DFT results

* nitrogen substituting for oxygen in amorphous InGaZnO<sub>4</sub> generated with a cooling rate of 3 K/ps, parent site O, CN = 4: Ga (1.85 Å), Zn (2.03, 2.07, 2.09 Å): r2SCAN (remark: a learned potential made the glass; not checked against measurements, and a related check on crystals missed; a single hole may be bound too weakly; one site in one model; includes a lasting rearrangement of the glass) effective correlation energy U -0.26 eV
* initially bare wurtzite ZnO(10-10) after substituting 2 Br for each of 0.7 O per nm², reaction O(surface) + Br2(g) → 2 Br(surface) + 1/2 O2(g), cell area 1.34 nm²: RPBE//r²SCAN+rVV10 (remark: not checked against measurements) mean reaction energy (from zero up to this coverage) -0.67 eV